Calculated properties

When Rb2AuBr in R3m is calculated with HSE, the calculated min. direct gap is 3.518 eV.
When TiTa2Ru in Immm is calculated with HSE12s, the calculated band gap is 0.0 eV.